First-principles data

[r²SCAN] ordered Sr1.5Ca3.5Ag2 (C2/m, #12): nearest neighbours (Ca–Ag) = 3.08 Å, nearest neighbours (Sr–Ag) = 3.33 Å